Simulation summary

crystal & space group & system & functional & remark & result \\
\hline
In & Fm-3m & (110) surface, 11.8 Å film & GGA-PBE & - & geometric slab thickness excluding atomic radii 9.831 Å \\
α-HGaO$_2$ (010) & - & 7.4 Å thick film & GGA-PBEsol & - & geometric slab thickness excluding atomic radii 6.378 Å; shortest interatomic distance 1.028 Å \\
potassium tetrafluorogallate (100) & I-4m2 & 7.4 Å thick film & GGA-PBEsol & - & geometric slab thickness excluding atomic radii 6.397 Å \\
HAlO2 & Pa-3 & (001) surface, 11.9 Å film & GGA-PBEsol & - & geometric slab thickness excluding atomic radii 10.93 Å; shortest interatomic distance 1.015 Å \\
LaSH (100) & P4/nmm & 8.1 Å thick film & r²SCAN & - & geometric slab thickness excluding atomic radii 6.316 Å; shortest interatomic distance 2.372 Å \\
TiMoNH & R3m & (11-20) surface, 7.4 Å film & GGA-PBE & - & geometric slab thickness excluding atomic radii 6.006 Å; shortest interatomic distance 1.912 Å \\
VMoH (010) & Cm & 7.9 Å thick film & GGA-PBE & - & geometric slab thickness excluding atomic radii 6.997 Å; shortest interatomic distance 1.752 Å \\
LaHg2 & P6/mmm & (11-20) surface, 5.0 Å film & GGA-PBEsol & - & geometric slab thickness excluding atomic radii 2.927 Å \\
trigonal Te & P3121 & (0001) surface, 6.0 Å film & GGA-PBE & - & geometric slab thickness excluding atomic radii 3.384 Å \\
fluorite-type scandium(II) hydride (110) & Fm-3m & 6.7 Å thick film & r²SCAN & - & geometric slab thickness excluding atomic radii 5.277 Å; shortest interatomic distance 1.936 Å \\
α-KHF2 & I4/mcm & (100) surface, 5.6 Å film & r²SCAN & - & geometric slab thickness excluding atomic radii 4.277 Å; shortest interatomic distance 1.056 Å \\
calcium dihydride (110) & Fm-3m & 5.7 Å thick film & GGA-PBEsol & - & geometric slab thickness excluding atomic radii 3.786 Å; shortest interatomic distance 2.228 Å \\
Sb$_4$Se$_3$Te$_3$ (110) & P-1 & 10.5 Å thick film & GGA-PBEsol & doubtful: the cells may differ in a second way, such as a distortion that only some of them made, so their differences needn't come from the stated change & geometric slab thickness excluding atomic radii 11.88 Å \\
AlH3 & Pnnm & (010) surface, 3.7 Å film & GGA-PBEsol & - & geometric slab thickness excluding atomic radii 2.406 Å; shortest interatomic distance 1.596 Å \\
fluorite-type lutetium dihydride (111) & Fm-3m & 11.6 Å thick film & GGA-PBE & - & geometric slab thickness excluding atomic radii 10.39 Å; shortest interatomic distance 2.093 Å \\
fcc calcium metal (110) & - & 9.6 Å thick film & GGA-PBEsol & - & geometric slab thickness excluding atomic radii 7.614 Å \\
fluorite-type strontium dichloride (111) & - & 12.0 Å thick film & GGA-PBEsol & - & geometric slab thickness excluding atomic radii 10.15 Å \\
hcp potassium metal (0001) & - & 15.6 Å thick film & GGA-PBE & - & geometric slab thickness excluding atomic radii 11.46 Å \\
Li4NH & I41/a & (001) surface, 7.4 Å film & r²SCAN & - & geometric slab thickness excluding atomic radii 6.621 Å \\
calcium hydride chloride (11-20) & P6$_3$/mmc & 5.8 Å thick film & GGA-PBE & - & geometric slab thickness excluding atomic radii 4.100 Å; shortest interatomic distance 2.105 Å \\
barium dihydride (010) & Pnma & 10.3 Å thick film & GGA-PBEsol & - & geometric slab thickness excluding atomic radii 8.806 Å; shortest interatomic distance 2.450 Å \\
VSnH (11-20) & P-6m2 & 6.5 Å thick film & GGA-PBEsol & - & geometric slab thickness excluding atomic radii 5.185 Å; shortest interatomic distance 1.682 Å \\
KH2N & P42/ncm & (100) surface, 12.4 Å film & r²SCAN & - & geometric slab thickness excluding atomic radii 12.81 Å; shortest interatomic distance 1.027 Å \\
B1 lithium hydride (110) & - & 5.6 Å thick film & GGA-PBEsol & - & geometric slab thickness excluding atomic radii 4.184 Å \\